hydroxyl-covered monoclinic HfO2(-111) with OH densities of 2.3 nm⁻² (terminal) and 2.3 nm⁻² (bridging), F atom (bonded to C, and to Hf of the surface) of intact adsorbed CH3F, surface coverage 0.76 nm⁻²
functional: r2SCAN ΔSCF on r2SCAN+rVV10 geometries
remark: not checked against measurements
core-level F 1s binding-energy shift (relative to F bonded to C in gaseous CH3F): -0.33 eV
initial-state part of the F 1s shift (relative to F bonded to C in gaseous CH3F): 1.61 eV
final-state (screening) part of the F 1s shift (relative to F bonded to C in gaseous CH3F): -1.94 eV